First-principles data

1. bare monoclinic ZrO2(-111), reaction InMe3 → InMe2* + Me* (dissociative adsorption), 1.33 nm² cell: r2SCAN+rVV10 (remark: the saddle may be that of another motion) TS bond length of the new In-O bond 2.07 angstrom, TS bond length of the new C-Zr bond 2.31 angstrom, TS bond length of the scissile In-C bond 3.02 angstrom